Calculated properties

transition-state theory on r2SCAN+rVV10 (no better than guessing on published processes) gives the initial uptake of HfCl4 after the inhibitor bis(dimethylamino)dimethylsilane (100 Pa; a full layer wherever it stays) on clean tungsten (110) versus OH-terminated amorphous SiO$_{2}$ (4.1 OH/nm²) (precursor gas at 10 Pa) (remark: this method missed its lab check on sticking probabilities; first steps on ideal surfaces, not a film's selectivity; one patch of a glass that a learned potential made; the limits are for a further step that takes 1 s or no time; the slab has a lower form; this approach missed its lab check on selectivity; uptake on SiO2 is rough; uptake on W(110) is rough) a lower limit of log10 of the uptake rate on W(110) over that on SiO2 (250 °C) of -6.0, a lower limit of log10 of the uptake rate on W(110) over that on SiO2 (350 °C) of -7.4, a upper limit of log10 of the uptake rate on W(110) over that on SiO2 (250 °C) of -2.8 and a upper limit of log10 of the uptake rate on W(110) over that on SiO2 (350 °C) of -2.6.